First-principles data

crystal & system & functional & remark & chemisorption or physisorption energy (negative if bound) [eV] \\
\hline
NO adsorbed on the Ru(0001) surface with 2.5 preadsorbed acetylacetonate ligands per nm² & 1.59 nm² cell, acac: acetylacetonate & RPBE//rev-vdW-DF2 & the same calculation in rev-vdW-DF2 missed its lab check on clean surfaces & -1.90 \\